Calculated properties

Y$_{2}$Pd$_{4}$ZnGa$_{3}$ in No. 115 by DFT-r2SCAN → electrons per atom (filled shells, Y 4d) 1.9, band centre from the Fermi level (filled shells, Y 4d) -2.50 eV, electrons per atom (filled shells, Pd 4d) 9.3, band centre from the Fermi level (filled shells, Pd 4d) -3.62 eV, electrons per atom (filled shells, Zn 3d) 10, band centre from the Fermi level (filled shells, Zn 3d) -7.39 eV
monoclinic Ca2NiRuO6 in No. 12 by r2SCAN+U → mean Bader basin volume (Ca) 11.6 Å³, mean Bader basin volume (Ni) 8.2 Å³, mean Bader basin volume (Ru) 9.2 Å³, mean Bader basin volume (O) 12.1 Å³
Sr$_{2}$Bi$_{3}$ in No. 52 by r2SCAN+rVV10 → colour CIELAB (L*) 73, colour CIELAB (a*) 3, colour CIELAB (b*) 4, colour CIELAB (C*) 5
SrLuCuSe$_{3}$ in No. 63 by r2SCAN shifted to the HSE06 gap → calculated onset above band gap 0.79 eV, onset of direct absorption at 10 per μm 3.73 eV, direct absorption at 589 nm 0.00 per μm, efficiency of an ideal solar cell 0.5 μm thick by direct absorption 8.2 %